Simulation summary

Calculations on TiHf2Ga [P4/mmm] with PET-OMat-S (machine-learned potential) yield an energy of formation of -0.25 eV per atom.
Calculations on Be2Zn4Se2TeS3 [Cm] with DFT-PBEsol yield an energy of formation of -0.70 eV per atom.
Calculations on Nb<sub>4</sub>Ru [R-3m] with DFT-HSE06 yield an energy of formation of -0.26 eV per atom.
With SevenNet-l3i5 (machine-learned potential), we obtain for CuGa<sub>4</sub>Ni<sub>2</sub> [I4/mmm] an energy of formation of -0.26 eV per atom.
With DFT (LDA), we obtain for Rh<sub>5</sub>Zn [P4/mmm] an energy of formation of -0.10 eV per atom.
With OFR2, we obtain for MgSiZr [P-6m2] an energy of formation of -0.24 eV per atom.
With mBEEF, we obtain for Cu2MgSiSe2Te2 [C2] (remark: doubtful: it includes the strain energy of another functional's geometry) an energy of formation of -0.45 eV per atom.
With DFT-r2SCAN, we obtain for BePb<sub>3</sub>S<sub>4</sub> [I-42m] an energy of formation of -0.55 eV per atom.
Calculations on CoInMnNi [F-43m] with RPA@PBEsol (remark: doubtful: it includes the strain energy of another functional's geometry) yield an energy of formation of -0.10 eV per atom.
With DFT-HSE06, we obtain for Pt2IrGe [Fmmm] an energy of formation of -0.32 eV per atom.
Calculations on Cd<sub>4</sub>HgS<sub>3</sub>Te<sub>2</sub> [R3m] with BEEF-vdW yield an energy of formation of -0.43 eV per atom.
Calculations on HgSeSnTe [Cm] with DFT-PBEsol yield an energy of formation of -0.16 eV per atom.